Calculated properties

| Crystal | Space group | System | Functional | Calculated Eg [eV] | experiment |
|---|---|---|---|---|---|
| ordered Mg0.4Zn0.6O | Imm2, orthorhombic | (001) plane strained biaxially by -1% | HSE06@PBE | 3.21 | Mg0.4Zn0.6O (alloy, wurtzite, P63mc): optical gap = 4.35 eV (film, 298 K, direct-gap plot, excitonic edge, barrier layer, optical transmittance) |